DFT results

amorphous InGaZnO4, H atom (neighbours Zn at 1.65 Å (which has 4 O), Zn at 1.67 Å (3 O); nearest O at 2.68 and 2.70 Å) at an O vacancy holding one H (charge +1; as H on metal; the missing O was bonded to 2 Ga and 1 Zn; nearest metals Zn at 2.2 Å, Ga at 2.2 Å, Ga at 2.4 Å, Zn at 2.8 Å and Ga at 3.2 Å) by LAK on r2SCAN geometries (remark: such values missed their lab check, which had only other elements; a learned potential made the glass) → quadrupolar coupling C_Q(²H) 0.074 MHz, quadrupolar asymmetry 0.26